Crystal  Space group  Case  Method  Remark  Result
fluorinated monoclinic HfO2(001), with 7.6 bridging F per nm²  -  Cl atom (bonded to Hf of the surface) of reacted SiCl4 (split into Cl3Si (on Hf and O) and Cl (on Hf)), coverage 0.95 per nm²  r2SCAN on r2SCAN+rVV10 geometries  one of several forms of this termination; the surface is metastable, as it has a lower form; other products may be lower  ground-state QTAIM charge of Cl -0.64 e; final-state Bader charge of Cl, including the core-hole charge 0.07 e; adsorbate Bader electron gain in the core-hole state (overstates charge transfer) 0.24
ZnO  -  (N_O + In_Zn) complex, charge +1, spin 1/2, about C1 symmetry, nucleus: O with 4 Zn at 1.96 to 2.05 Å, 3.19 Å from the atom with the most spin  HSE06  -  ¹⁷O hyperfine coupling (Axx + Ayy + Azz)/3 -7.65 MHz; anisotropic ¹⁷O hyperfine coupling constant b (A∥ = a + 2b) -7.79 MHz; CQ(¹⁷O) -0.86 MHz; η_EFG 0.14; net spin within the atom's Voronoi cell 0.043 electrons; s-orbital spin population in the atom's PAW sphere 0.001 electrons
one C atom on free-standing pristine monolayer h-BN  -  -  RPBE-D3(0) on r2SCAN+rVV10 geometries  r2SCAN+rVV10 missed the one such barrier measured; bonds of the sheet break open; partly strain, at r2SCAN+rVV10's lattice constant  energy at the permeation saddle point (free-atom limit taken as zero) 0.51 eV
[Rh(CH3N5)(OH)(H2O)4]2+ in water  -  octahedral, singlet, ligand bound by 1 ring N, protonated at ring N; ligand, in any protonation state: 5-aminotetrazolate  ωB97M-V/SMD//B3LYP-D4 with no outer waters  -  highest occupied orbital eigenvalue εH -9.691 eV; LUMO level (possibly a diffuse orbital) -0.113 eV; continuum solvation energy -885.7 kJ mol⁻¹; dipole moment in the center-of-mass frame 7.27 D
Ru(EtCp)2 adsorbed on bare β-Mo2N(001)  -  coverage 0.69 × 10¹⁴ cm⁻², molecular state  r2SCAN+rVV10  partly dissociated, with a bond stretched by over 18%; the surface is metastable, as it has a lower form  largest change in C-C bond length on adsorption 0.057 angstrom
otherwise clean Ge(001)-(2×1) surface  -  reaction Si2H5* → SiH2* + SiH3* (decomposition of an adsorbed fragment; the group's SiH3 moves to a surface Ge atom that is three or more bonds from its site, and its Si atom bonds to a surface Ge atom that is two bonds from its site) at the two atoms of one dimer (Ge-Si2H5 and Ge-H), lateral cell area of 2.56 nm²  r2SCAN+rVV10  this method missed its lab check on barriers; a higher saddle may lie on the way; a lower path may exist; a state with two lone dangling bonds may have a lower, spin-polarized form; other bonds change too; the reference surface relaxed to a lower form  energy barrier 2.17 eV; Ea,rev 2.05 eV
α-cristobalite SiO2(101) surface with 4.9 single silanol groups per nm²  -  C atom (in C6H8Ir; bonded to H, 2 C and Ir; one of 4 alike) of the adsorbed product of the step O-H* + Ir(MeCp)(chd) → O-Ir(chd)* + MeCpH (chd = 1,3-cyclohexadiene), at a coverage of 0.61/nm²  HSE06 ΔSCF on r2SCAN+rVV10 geometries  not checked against measurements; the product may have lower forms  core-level C 1s binding-energy shift (relative to C bonded to H, 2 C and Ir in gaseous Ir(MeCp)(chd), a mean over 2 such atoms) 0.71 eV
HfSiO4  I41/amd  Y on Hf's site next to interstitial H, in its lowest form at each charge  DD-r2SCAN  the pair may not be bound; not checked against measurements  charge-state transition level (2-/0) referenced to the VBM 5.97 eV; pressure coefficient of ε(0/-2) − EV 7 meV/GPa; pressure derivative of the (0/-2) level depth below the conduction-band minimum 17 meV/GPa
the reaction Cu(hfac)(cod)(g) + 1/2 CH3CH2OH(g) → Cu(s) + Hhfac(g) + cod(g) + 1/2 CH3CHO(g)  -  Hhfac: hexafluoroacetylacetone (enol), cod: 1,5-cyclooctadiene, hfac: hexafluoroacetylacetonate  RPBE//rev-vdW-DF2  this method missed its lab check, putting depositions too far uphill  reaction energy (electronic) 0.12 eV; free energy of reaction, ΔGr, at 200 °C and a partial pressure of 1 bar for each gas -0.81 eV; free energy of reaction, ΔGr, at 300 °C and a partial pressure of 1 bar for each gas -0.99 eV; free energy of reaction, ΔGr, at 400 °C and a partial pressure of 1 bar for each gas -1.16 eV
electron-impact ionization of the gaseous tetrahydrofuran adduct of YCl3 yielding the THF cation, neutral YCl3 and 2 electrons  -  thf: tetrahydrofuran  r2SCAN-D4//ωB97X-D3(BJ)  not checked against measurements  minimum energy thermochemically required for the reaction at 0 K 10.47 eV
indium zinc oxide (amorphous, 1 In per 2 Zn)  -  O atom (bonded to 2 In and 3 Zn; to 1 In and 3 Zn without the defect; 3.62 Å from the defect) at an O vacancy holding two H (charge +2; as one H on metal and a hydroxyl; the missing O was bonded to 2 In and 2 Zn; nearest metals Zn at 1.9 Å, In at 2.4 Å, Zn at 2.7 Å, In at 2.7 Å and Zn at 3.1 Å)  HSE06 on r2SCAN geometries  such values missed their lab check; a learned potential made the glass  nuclear quadrupole coupling constant C_Q of ¹⁷O 3.64 MHz
dissociation of adsorbed cyclo[CCH2CHCHCCHCHCH] into cyclo[CCHCHCHCCHCHCH]* and H* on Rh(100)  -  -  rev-vdW-DF2  this method missed its lab check  activation barrier relative to the adsorbed reactant 0.51 eV
amorphous In-Ga-Zn oxide (In:Ga:Zn = 2:3:1)  -  Ga atom (bonded to 4 O; 3.45 Å from the defect) at interstitial H (charge -1; as a hydroxyl; nearest metals Ga at 2.4 Å, Ga at 2.5 Å, In at 2.6 Å, Ga at 2.7 Å and In at 2.9 Å)  r2SCAN  not checked against measurements; a learned potential made the glass; it may ionize in a larger cell; metals trap two of the electrons, and in HSE06 such forms are almost never as stable as charge +1; without the cell's charged background, about 0.2 eV higher per unit of positive charge; with the core hole its sign may differ  Ga 1s XPS binding energy shift (initial-state approximation) referenced to the mean of all Ga sites in the defect-free film 0.55 eV; Ga 1s BE shift (initial state only, same atom, defective minus pristine) 0.01 eV
indium gallium oxide (amorphous, 3 In per 1 Ga)  -  O atom (neighbours Ga at 1.84 Å (which has 4 O), In at 2.16 Å (6 O), In at 2.18 Å (6 O), In at 2.52 Å (6 O)), defect-free quenched configuration #5, spectral broadening 1 eV, measured ZnO peak used as the energy calibration standard  r2SCAN with half a core hole  not checked against measurements; a learned potential made the glass  O K-edge absorption intensity at the top of peak 1 of 3 (as a cross section) 1.19 Mb; O K-edge XANES peak height (absolute cross section, 2nd of 3 peaks) 1.09 Mb; photoabsorption cross-section σ at the 3rd of 3 O K-edge peaks 0.65 Mb
indium zinc oxide (amorphous, 1 In per 5 Zn)  -  O atom (of a hydroxyl; neighbours Zn at 1.94 Å (which has 4 O), Zn at 1.97 Å (4 O), Zn at 2.40 Å (4 O); H at 1.014 Å; 1.01 Å from the defect) at interstitial H (charge +1; as a hydroxyl; nearest metals Zn at 2.3 Å, Zn at 2.4 Å, Zn at 2.5 Å, Zn at 2.6 Å and Zn at 3.1 Å), broadened by 1 eV, energy scale aligned to the experimental peak of ZnO  r2SCAN with half a core hole  such values missed their lab check; a learned potential made the glass  O K-edge absorption onset at a cross section of 0.25 Mb 533.26 eV; centre of gravity of the oxygen K-edge X-ray absorption spectrum over 528–548 eV 540.10 eV; X-ray absorption peak energy Ep (O K edge, 1st of 2 peaks) 536.0 eV; hν at the 2nd of 2 O K-edge absorption maxima 541.0 eV
amorphous Ga2O3 (a-Ga2O3)  -  O atom (bonded to 4 Ga; to 3 Ga without the defect; 3.07 Å from the defect) at an O vacancy with one H 2.5 Å away (charge -1; as H on metal; the missing O was bonded to 3 Ga; the metals nearest to the vacant site are Ga at 1.1 Å, Ga at 1.6 Å, Ga at 2.5 Å, Ga at 3.1 Å and Ga at 3.4 Å)  r2SCAN  such values missed their lab check; a learned potential made the glass; metals trap two of the electrons  nuclear quadrupole coupling constant C_Q of ¹⁷O -2.27 MHz; quadrupolar asymmetry 0.68
cation-codoped polar orthorhombic HfO2 containing Sr (6.25% of cation sites) and Nb (12.5% of cation sites)  -  mechanically free, single Hf26Nb4Sr2O64 SQS, monodomain, long axis as 1, polarization as 3, sign of P taken from the fluorite reference  r2SCAN+rVV10  not checked against measurements  d33 piezoelectric coefficient -0.8 pm/V; d31 piezoelectric coefficient -5.3 pm/V; d32 piezoelectric coefficient -2.7 pm/V; d15 piezoelectric coefficient -2.3 pm/V; d24 piezoelectric coefficient 9.9 pm/V; d33,f (clamped film, along c) -3.07 pm/V
indium gallium oxide (amorphous, 1 In per 2 Ga)  -  O atom (bonded to 1 In and 2 Ga; 2.89 Å from the defect) at interstitial H (charge -1; as a hydroxyl; nearest metals Ga at 2.5 Å, In at 2.6 Å, Ga at 2.8 Å, In at 2.9 Å and Ga at 2.9 Å)  HSE06 on r2SCAN geometries  such values missed their lab check; a learned potential made the glass; metals trap two of the electrons, and in HSE06 such forms are almost never as stable as charge +1; includes a lasting rearrangement of the glass  nuclear quadrupole coupling constant C_Q of ¹⁷O 5.49 MHz
orthorhombic Hf0.5Zr0.5O2 capacitor with TiN(111) electrodes and an excess of 5.6 oxygen atoms per nm²  -  Al on Zr's site (3.1 Å into the orthorhombic Hf0.5Zr0.5O2 from the electrode's outer plane that the polarization points away from; nearest its centre are Al at 0.0 Å, O at 1.8 Å and O at 1.8 Å) in a stack  PBEsol on r2SCAN geometries  atoms' shifts narrowly missed their lab check; one small model of the interface; the oxide has a head-to-head domain wall  initial-state contribution to the defect-induced O 1s binding-energy shift ΔEB of an individual atom 1.8 Å from the defect center (algebraically 3rd highest of 3 distinct shifts at that distance) -0.32 eV; initial-state O 1s chemical shift caused by the defect, mean over 2 atoms at d = 1.8 Å from the defect's centre, the 2nd highest of 3 groups there -0.21 eV; defect-induced O 1s XPS binding energy shift in the initial-state approximation for the one atom of the highest-valued of 3 types located 1.8 Å from the center of the defect -0.11 eV; defect-induced O 1s BE shift in the initial-state approximation (one atom, 2.9 Å from the defect center) -0.54 eV; defect-induced Hf 4f BE shift in the initial-state approximation (one atom, 3.1 Å from the defect center) -0.15 eV; defect-induced O 1s BE shift in the initial-state approximation (one atom, 3.1 Å from the defect center) -0.39 eV
amorphous InGaZnO4 generated with a cooling rate of 270 K/ps  -  O atom (neighbours Zn at 1.93 Å (which has 4 O), Zn at 1.94 Å (3 O), Zn at 1.98 Å (4 O), In at 2.34 Å (6 O)), defect-free quenched configuration #6, spectral broadening 1 eV, measured ZnO peak used as the energy calibration standard  r2SCAN with half a core hole  not checked against measurements; a learned potential made the glass  O K-edge absorption intensity at the top of peak 1 of 5 (as a cross section) 1.27 Mb; O K-edge XANES peak height (absolute cross section, 2nd of 5 peaks) 1.15 Mb; photoabsorption cross-section σ at the 3rd of 5 O K-edge peaks 0.57 Mb; O K-edge NEXAFS peak height (absolute cross section, 4th of 5 peaks) 0.59 Mb; O K-edge NEXAFS peak height (absolute cross section, 5th of 5 peaks) 0.56 Mb
silicon nitride wet-etch step in which two HF molecules cleave the Si-N bond of the model cluster Si(NH2)F2-NHSiH3 in water  -  associative route in 1 M pre-associated etchant with 3 extra explicit solvent waters  B3LYP-D4/C-PCM  this method missed its lab check; probably overstates the barrier, as another protonated group would leave first; rough, as its top isn't a saddle; ωB97M-V's Si-N barriers are far below those from measured etch rates  free energy rise between the two structures that determine the ωB97M-V barrier (25 °C) 54.3 kJ mol⁻¹
Al4Sb3As  P-43m  F on As's site, an ordered alloy  DD-RSH-CAM  a charge may not be stable; a further charge may be stable  q_min (lowest stable charge state) -2 e
pre-reaction adduct for gas-phase formation of MoF4 and Si(O)(OSiH3)3 from MoOF4 and Si(OSiH3)3  -  doublet; second reactant: a molecular model of an E′ centre, which is a threefold Si with an unpaired electron; surface modeled: silica  PW6B95-D3(BJ)//ωB97X-D3(BJ)  not checked against measurements  enthalpy minus the summed enthalpies of the isolated reactants, all at 298 K -22.1 kJ mol⁻¹
shorted FeCAP made of (001)-oriented Pca21 Hf0.5Zr0.5O2 and W(110) electrodes  -  8 cation planes thick, ordered alloy, bcc W strained to the oxide's in-plane lattice, abrupt single-domain model, P relative to fluorite (cubic), top W electrode with its interface plane replaced by Mo, P away from the top interface  PBEsol on r2SCAN+rVV10 geometries  the same calculation in HSE06 missed its lab check  electron barrier height for polarization directed away from the interface 1.37 eV; electron Schottky barrier height with polarization pointing toward the interface 1.75 eV; EF − EV at the interface that the polarisation points away from 2.68 eV; hole barrier height for polarization directed toward the interface 2.30 eV
hexagonal WC  P-6m2  B_i, energetically preferred site, B with 3 neighboring C  r2SCAN  -  energy quantum of the softest of the three localised boron vibrations with the host held fixed 86 meV; B vibrational energy ħω (middle of three modes, frozen host lattice) 93 meV; ħω_max of the three B modes (fixed host) 93 meV
cluster of 4 Fe atoms on the clean β-Si3N4(0001) surface  -  most stable cluster geometry obtained, surface reaction not included  r2SCAN+rVV10  this method missed its lab check; an atom lies within the surface; the surface is metastable, as it has a lower form  −E_form per atom of the adsorbed cluster, relative to isolated adatoms (positive = stable) -0.17 eV; energy per atom relative to the bulk metal 0.22 eV; cluster binding energy per atom with respect to atoms in vacuum (> 0 if bound) 4.66 eV; fragmentation energy into adsorbed clusters of 2 and 2 atoms 0.45 eV
gaseous triplet RuH(OC6H5)(tmm)(CO)2  -  tmm: trimethylenemethane  ωB97X-D3(BJ)  a species has a lower, rearranged form; a species is a high-lying triplet, not what would really form  dipole moment 3.76 D
HfZrO4  Pc  (Ta_Hf + Ga_Hf) complex, polar orthorhombic phase, Hf and Zr in alternate (001) planes, charge +1, spin 1/2, about C1 symmetry, nucleus: Zr with 7 O at 2.01 to 2.35 Å, 2.35 Å from the atom with the most spin  PBEsol on HSE06 geometries  a lower, rearranged state exists; the isotropic part is numerically unsure by about 3 MHz; the isotropic part lacks core polarization  ⁹¹Zr isotropic hyperfine coupling constant 3.42 MHz
rhombohedral LaAlO3  R-3c  substitutional vanadium impurity at the Al site, total spin moment of 0 μB in the +2 charge state and 1 μB in the +1 charge state  HSE06  such values missed their lab check  structural relaxation energy of the q = +2 state from the atomic positions of the q = +1 state 0.92 eV; electron–phonon coupling strength (Huang–Rhys factor) in charge state +2, from the geometry of charge state +1 18; effective mode energy in charge state +2, one-dimensional +2/+1 configuration coordinate 44 meV; structural relaxation energy of the q = +1 state from the atomic positions of the q = +2 state 0.95 eV; electron–phonon coupling strength (Huang–Rhys factor) in charge state +1, from the geometry of charge state +2 18; effective mode energy in charge state +1, one-dimensional +2/+1 configuration coordinate 45 meV
cubic CoSi  P213  one extra P atom, Si-site kick-out, with the displaced Si kept in the cell  PBEsol  not checked against measurements; a lower pair with a displaced host atom isn't counted; may not be converged with the cell's size  formation energy above that of the most favorable P site, at the Co-rich extreme where the formation energy of a native defect falls to zero 6.74 eV; formation energy above that of the most favorable P site, at the Si-rich extreme where the formation energy of a native defect falls to zero 4.70 eV; defect formation energy relative to the lowest-energy P site, with chemical potentials halfway between their extremes 5.72 eV
Ni(CH2CHCH2)2 adsorbate on the Si termination of NiSi2(111) with an existing CH2CHCH2 adlayer (5.2 CH2CHCH2 nm⁻²)  -  lateral cell area: 1.15 nm²  RPBE//rev-vdW-DF2  the same calculation in rev-vdW-DF2 missed its lab check on clean surfaces; the surface itself rearranges; it may split as it lands; the layer has a lower arrangement that the search missed; the search may have missed a lower arrangement of the layer  adsorption energy ΔE_ads (exothermic negative) 0.32 eV
bare α-Al2O3(1-102)  -  surface Al atom (bonded to 5 O, and to O of the adsorbate; 0.1 Å below the adsorbate-free surface's top heavy atom; one of 2 alike) beside intact adsorbed acetic acid, coverage 0.82 per nm²  r2SCAN ΔSCF on r2SCAN+rVV10 geometries  at best metastable, as a reacted form is lower  Al 2p3/2 CLS relative to the substrate component -0.01 eV; Al 2p3/2 core-level shift excluding final-state screening, relative to the same line of the substrate -0.25 eV; relaxation contribution to the Al 2p3/2 chemical shift with respect to the substrate peak 0.24 eV